Computed values

HfZrTiSeS₅ in #8 by r2SCAN (remark: doubtful) => electron effective mass 0.80 electron masses
Zn₄SeTe₃ in #160 by rSCAN => electron effective mass 0.13 electron masses
Cd3MgSTe3 in P3m1 by TASK => electron effective mass 0.24 electron masses
InAl₄P₅ in #44 by r2SCAN (remark: doubtful) => electron effective mass 0.34 electron masses
Cs2Na2Mg4As3P in I4mm by SCAN+rVV10 => electron effective mass 0.19 electron masses
RbKO in #216 by LDA => electron effective mass 0.36 electron masses
Al₃P₂As in #21 by PBEsol => electron effective mass 0.30 electron masses
Sn₂HfSiO₈ in #65 by r2SCAN+rVV10 => electron effective mass 0.32 electron masses
ScAuO₃ in #65 by SCAN+rVV10 => electron effective mass 3.28 electron masses
LiTaOsSi in #216 by MS0 => electron effective mass 0.31 electron masses
NaHSe in #107 by rev-vdW-DF2 => electron effective mass 0.29 electron masses
B₂NP in #115 by LDA (VWN) => electron effective mass 0.28 electron masses
AgCu₂AsS₄ in #31 by r2SCAN => electron effective mass 0.12 electron masses
Sb₂SSeTe in #11 by HSE06+D3(BJ) (remark: doubtful: the gap is so narrow that the bands may be inverted) => electron effective mass 0.15 electron masses
Ag₃Sb₁₁ in #8 by HSE06 => electron effective mass 0.25 electron masses
CsLi2Bi in Pmmn by r2SCAN => electron effective mass 0.18 electron masses